| Crystal | Method | Density of states within about 0.4 eV of the Fermi level [states/eV per atom] |
|---|---|---|
| CsCl-type ruthenium monoaluminide | vdW-DF3-opt1 | 0.772 |